CaHgO2(11-20) surface (#166), d_slab = 3.6 Å
functional: HSE06 hybrid DFT
conduction band minimum below the vacuum level: 2.07 eV

Ba2MgS2I2(1 0 0) surface (#139), d_slab = 9.9 Å
functional: vdW-DF3-opt1
conduction band minimum below the vacuum level: 2.67 eV

CuBiS2(1 0 0) surface (#43), d_slab = 9.5 Å
functional: DFT (PBEsol)
conduction band minimum below the vacuum level: 3.75 eV

CsAlTe2(1 0 1) surface (#140), d_slab = 13.9 Å
functional: HSE06 hybrid DFT
conduction band minimum below the vacuum level: 1.99 eV